Computed values

Crystal, Case, Method, Remark, "Integrated IR absorption intensity per cell, polarised along the surface normal [km/mol]"
H/Si(110) (H-capped everywhere but the reacting site), "band of the symmetric Si-Cl stretch of Cl bonded to Si (mixed with the Si-Si stretch of Si bonded to three Cl and Si; one mode per cell) at the reacting site after the step SiHCl3(g) → SiCl3* + H* (at two bonded surface atoms (bare Si and bare Si)), simulation cell of 1.3 nm²", PBEsol, not checked against measurements; the product may have lower forms, 35
(101) face of α-cristobalite SiO₂ bearing 2.4 –OSi(CH3)3 and 2.4 –OH groups per square nanometer, "band of the O-H stretch of weakly hydrogen-bonded OH bonded to Si (one mode per cell), simulation cell of 1.6 nm²", PBEsol, not checked against measurements; one of several forms of this termination, 17